DFT results

Nb3AuN in Pm-3m by MACE-MPA-0 (machine-learned potential) → isotropic shear modulus μ (Hill approximation) 88.06 GPa, E_VRH 238.1 GPa, stiffness matrix element C11 430.3 GPa, stiffness matrix element C12 186.9 GPa, stiffness matrix element C44 70.78 GPa, Poisson's ratio (Voigt–Reuss–Hill average) 0.352
CoFe3Ni2 in C2/m by SevenNet-0 (machine-learned potential) → isotropic shear modulus μ (Hill approximation) 48.70 GPa, E_VRH 130.7 GPa, ω_max(Γ) of the simulation cell 267.1 cm^-1, Poisson's ratio (Voigt–Reuss–Hill average) 0.341, speed of sound (longitudinal, polycrystalline) 4.904 km s⁻¹, polycrystalline transverse sound velocity 2.407 km s⁻¹